First-principles data

Compound	Space group	Case	Functional	Maximum zone-centre phonon frequency ω$_{max}$ of the modelled cell [cm^-1]	Highest spin moment of any atom [Bohr magnetons]	Strain energy [meV per atom]	Mean in-plane stress (negative in compression) [GPa]
Hg₂MnZnS₂Se₂	P1, triclinic	(001) plane strained biaxially by -1.5%	DFT-PBEsol	301.4	4.006	2.914	-1.307